{"compound": "intermetallic La2Ag3CuAl4", "space_group": "C222", "method": "r2SCAN+SOC", "DOS within ~0.4 eV of E_F [states/eV per atom]": 0.560}